First-principles data

MgZnO2 (magnesium zinc oxide) (P6_3mc, No. 186), under an applied pressure of 6 GPa by DSH => computed electronic band gap 5.02 eV; vs expt.: Mg0.5Zn0.5O (alloy): band gap = 4.5 eV (film)
AgSn2Sb (silver tin antimonide) (R3m, No. 160) by r2SCAN+SOC => computed electronic band gap 0.00 eV
In3Ga3SSe5 (Cm), +1% biaxial strain in the (001) plane by rVV10 => computed electronic band gap 0.22 eV
YInCu2O4 (yttrium indium copper oxide) (R-3m, No. 166), superlattice with 2/2 periodicity by HSE06 => computed electronic band gap 1.77 eV
La3InS (lanthanum indium sulfide) (Pm-3m, No. 221) by LDA => computed electronic band gap 0.00 eV
YTi2TaO8 (yttrium titanium tantalum oxide) (I-4m2, No. 119) by DD-RSH-CAM => computed electronic band gap 5.48 eV
AlSCl (P2_1/m, No. 11) by r2SCAN+D3(BJ) => computed electronic band gap 4.37 eV
Ba3HfZr2O9 (barium hafnium zirconium oxide) (P-3m1, No. 164), [0001], [11-20] shear strain component = +1.12% by GW (G0W0@r2SCAN) => computed electronic band gap 4.89 eV
Mn2CoGe (manganese cobalt germanide) (F-43m, No. 216), [110], [001] shear strain component = +4.5% by r2SCAN => computed electronic band gap 0.00 eV
rutile niobium(IV) oxide by HSE06 => computed electronic band gap 0.00 eV; vs expt.: NbO2 (I41/a): band gap = 0.88 eV
yttrium dicarbide (YC2) (P6/mmm, No. 191), at the lattice parameters of YB2 by HSE06 => computed electronic band gap 0.00 eV; vs expt.: unstrained YC2 (CaC2 type (C11a), body-centred tetragonal, I4/mmm): band gap = 0 eV (a metal, no gap)
Nb8MoW (P-1) by HSE06 => computed electronic band gap 0.00 eV
VMn3Ga2C2 (vanadium manganese gallium carbide) (P3m1, No. 156) by HSE06 => computed electronic band gap 0.00 eV
Mo3IrCuAl3 intermetallic (P3m1, No. 156) by LDA => computed electronic band gap 0.00 eV
EuAg4Sb2 (europium silver antimonide) (R-3m, No. 166) by HSE06 => computed electronic band gap 0.00 eV
Ta4NbTiC3 (tantalum niobium titanium carbide) (P3m1, No. 156) by HISS => computed electronic band gap 0.00 eV
InAu2Bi intermetallic (Pm, No. 6), under an applied pressure of 2 GPa by HSE06 (remark: doubtful: it relaxed to a cell whose proportions differ from the given one's by over 8%) => computed electronic band gap 0.00 eV
LaPdGe (lanthanum palladium germanide) (I4_1md, No. 109) by PBEsol => computed electronic band gap 0.00 eV
ZnSiO3 (R32) by PBEsol+U => computed electronic band gap 3.76 eV
Li2PbGeS3Se (Cm, No. 8) by LDA => computed electronic band gap 1.83 eV
BaPt3O6 (barium platinum oxide) (Cmmm, No. 65) by WC => computed electronic band gap 0.00 eV
ZrMo2N3 (zirconium molybdenum nitride) (P4/mmm, No. 123) by HSE06 => computed electronic band gap 0.00 eV
TiTaHfRu3 (P3m1) by HSE06 => computed electronic band gap 0.00 eV
CaMgAsO4F (C2/c, No. 15), under an applied pressure of 12 GPa by r2SCAN+D3(BJ)-ATM => computed electronic band gap 5.66 eV